SeO2 (Ama2) / DD-RSH-CAM with spin-orbit coupling / calculated DD-RSH-CAM direct–fundamental gap difference Eg,dir − Eg: 0.59 eV
Zn5O4F2 (Pmn21, orthorhombic) / DD-RSH-CAM with spin-orbit coupling / calculated DD-RSH-CAM direct–fundamental gap difference Eg,dir − Eg: 0.00 eV
HgZn6O7 (R3, rhombohedral) / DD-RSH-CAM with spin-orbit coupling / calculated DD-RSH-CAM direct–fundamental gap difference Eg,dir − Eg: 0.00 eV
ordered Hf0.5Zr0.5O2 (P212121, orthorhombic) / DD-RSH-CAM with spin-orbit coupling / calculated DD-RSH-CAM direct–fundamental gap difference Eg,dir − Eg: 0.00 eV